F₂Mg (#162) was studied in TDDFT on the F centre (PBE0, in an embedded cluster), where its mean energy of the F centre's absorption band by TDDFT equals 5.31 eV, its photon energy of the lowest part of the F centre's band by TDDFT equals 5.10 eV and its splitting of the F centre's band by TDDFT equals 0.49 eV.
Cl₇K₃Mg₂ (#139) was studied in TDDFT on the F centre (PBE0, in an embedded cluster), where its mean energy of the F centre's absorption band by TDDFT equals 3.31 eV, its photon energy of the lowest part of the F centre's band by TDDFT equals 2.88 eV and its splitting of the F centre's band by TDDFT equals 0.64 eV.
fluoroperovskite CaCsF₃ was studied in TDDFT on the F centre (PBE0, in an embedded cluster), where its mean energy of the F centre's absorption band by TDDFT equals 3.49 eV, its photon energy of the lowest part of the F centre's band by TDDFT equals 3.16 eV and its splitting of the F centre's band by TDDFT equals 1.01 eV.
Within TDDFT on the F centre (PBE0, in an embedded cluster), lime (CaO) is found to have a mean energy of the F centre's absorption band by TDDFT of 3.79 eV, a photon energy of the lowest part of the F centre's band by TDDFT of 3.79 eV and a splitting of the F centre's band by TDDFT of 0.00 eV.
FLi (#62) was studied in TDDFT on the F centre (PBE0, in an embedded cluster), where its mean energy of the F centre's absorption band by TDDFT equals 4.05 eV, its photon energy of the lowest part of the F centre's band by TDDFT equals 3.71 eV and its splitting of the F centre's band by TDDFT equals 0.58 eV.
LiNaO (#62) was studied in TDDFT on the F centre (PBE0, in an embedded cluster), where its mean energy of the F centre's absorption band by TDDFT equals 4.35 eV, its photon energy of the lowest part of the F centre's band by TDDFT equals 4.06 eV and its splitting of the F centre's band by TDDFT equals 0.48 eV.
Cl₆K₃MgNa (#167) was studied in TDDFT on the F centre (PBE0, in an embedded cluster), where its mean energy of the F centre's absorption band by TDDFT equals 3.02 eV, its photon energy of the lowest part of the F centre's band by TDDFT equals 2.92 eV and its splitting of the F centre's band by TDDFT equals 0.26 eV.
CsCl-type BrCs (#221) was studied in TDDFT on the F centre (PBE0, in an embedded cluster), where its mean energy of the F centre's absorption band by TDDFT equals 2.28 eV, its photon energy of the lowest part of the F centre's band by TDDFT equals 2.28 eV and its splitting of the F centre's band by TDDFT equals 0.00 eV.